We ran r2SCAN meta-GGA on hexagonal ZrP (P63/mmc, #194) and found that its share of sunlight that a flat surface absorbs is 45 %, its plasmonic quality −ε1/ε2 at 633 nm is 0.14, its reflectance at 633 nm is 54 %, its transmittance of daylight through a film 10 nm thick is 29 %, its contrast of the reflectance between polarisations at 633 nm is 17 points and its mean ε2 of the transitions between bands from 800 to 2500 nm is 34.0.
We ran r2SCAN meta-GGA on CaRh2Si2 (I4/mmm) and found that its share of sunlight that a flat surface absorbs is 44 %, its plasmonic quality −ε1/ε2 at 633 nm is 0.06, its reflectance at 633 nm is 52 %, its transmittance of daylight through a film 10 nm thick is 32 %, its contrast of the reflectance between polarisations at 633 nm is 5 points and its mean ε2 of the transitions between bands from 800 to 2500 nm is 24.6.